1. thortveitite-type magnesium diarsenate: DFT-r2SCAN onset of strong absorption (10 per μm) 5.465 eV, reflectance at 589 nm 7.743 %, refractive index at 589 nm 1.771, extinction coefficient at 589 nm 0.000, refractive index at 193 nm 1.985, extinction coefficient at 193 nm 0.413
2. B$_{3}$Ca$_{2}$N$_{6}$NaSr$_{2}$ in Fmmm, no. 69: HSE12 theoretical smallest direct gap 4.352 eV, hole mass (harmonic mean over directions) 0.752 m_e
3. stannite-type CZGeSe, +2% uniaxial strain along [110]: GAM energy relative to the unstrained cell 1.760 meV/atom, uniaxial stress, positive in tension 1.256 GPa
4. AlLa$_{4}$SbSe$_{2}$ in P2/m, no. 10: DFT-r2SCAN density of states within about 0.2 eV of the Fermi level 0.388 states/eV per atom, shear modulus (Hill average) 29.27 GPa, Young's modulus (Hill average) 74.92 GPa, Poisson's ratio (Hill average) 0.280, longitudinal speed of sound in a polycrystal 4.107 km/s, transverse speed of sound in a polycrystal 2.271 km/s
5. FeLiMgO$_{3}$ in Imm2, no. 44: DFT-HSE06 (remark: doubtful: it includes the strain energy of another functional's geometry) formation energy -2.24 eV per atom
6. KPb$_{2}$Rb$_{3}$Zn$_{2}$ in Pm, no. 6, -1.5% biaxial strain in the (001) plane: DFT-r2SCAN lattice constant a 6.803 Å, lattice constant b 6.588 Å, lattice constant c 7.321 Å, density 4.456 g/cm³, mean distance to the nearest neighbour 3.230 Å, shortest distance from Zn to its first shell of neighbours 2.654 Å
7. Pb$_{2}$SSnTe$_{2}$ in I4/mmm, no. 139, at 3 GPa: DFT-r2SCAN volume 30.0 Å³ per atom
8. LaAlSe2 in Cm, at 1.5 GPa: evGW0@r2SCAN (remark: doubtful) theoretical smallest direct gap 1.948 eV
9. ordered SnSe$_{1.25}$S$_{0.75}$ in Pm, no. 6: r2SCAN+rVV10 volume 25.3 Å³ per atom
10. Lu$_{2}$N$_{2}$P in I4/mmm, no. 139: DFT-PBEsol volume 15.2 Å³ per atom
11. Al$_{3}$AuGe$_{2}$In$_{3}$ in P$\bar{6}$2m, no. 189, -1.2% biaxial strain in the (10-10) plane: DFT-r2SCAN (remark: doubtful) density of states within about 0.2 eV of the Fermi level 0.317 states/eV per atom
12. Ca$_{2}$Co$_{4}$Si$_{3}$Ta in P$\bar{4}$m2, no. 115: SevenNet-0 (machine-learned potential) (remark: without LO-TO splitting) highest zone-center phonon frequency 348 cm⁻¹
13. D019 Fe$_{3}$Ga, spins 120° order: WC net magnetic moment 0.00 μB per atom
14. GaMo in Pnma, no. 62: vdW-DF-C09 density of states within about 0.2 eV of the Fermi level 1.022 states/eV per atom
15. Nb15Co in Cmmm, +1.6% uniaxial strain along [010], other dimensions held: DFT-r2SCAN theoretical band gap 0.00 eV
16. Au$_{3}$BiIn in P3m1, no. 156, +2% biaxial strain in the (0001) plane: DFT-r2SCAN density of states within about 0.2 eV of the Fermi level 0.324 states/eV per atom, mean in-plane stress, positive in tension 1.843 GPa
17. LaNaO$_{6}$Zr$_{2}$ in P4/mmm, no. 123: DFT-PBEsol volume 13.8 Å³ per atom
18. SrMg2Ir4Si4 in I-42m: MS0 density of states within about 0.4 eV of the Fermi level 0.386 states/eV per atom
19. C$_{11}$H$_{7}$N in P2$_{1}$, no. 4, +0.75% biaxial strain in the (001) plane: HSE06+D3(BJ) mean electron effective mass 2.86 electron masses
20. PdSc$_{2}$Zr in P4/mmm, no. 123: optB86b-vdW theoretical band gap 0.00 eV
21. BaNaP in F$\bar{4}$3m, no. 216: BLYP formation energy -1.00 eV per atom
22. InAl7As7P in Cm, -1.5% biaxial strain in the (100) plane: DFT-r2SCAN hole mass (harmonic mean over directions) 0.310 m_e, energy relative to the unstrained cell 5.700 meV/atom, mean in-plane stress, positive in tension -2.668 GPa
23. Br$_{2}$I$_{2}$OW in P1, no. 1: DFT (LDA) (remark: doubtful: it includes the strain energy of another functional's geometry) formation energy -1.14 eV per atom
24. NaO$_{4}$Ti$_{2}$ in Fd$\bar{3}$m, no. 227: DFT-PBEsol formation energy -2.83 eV per atom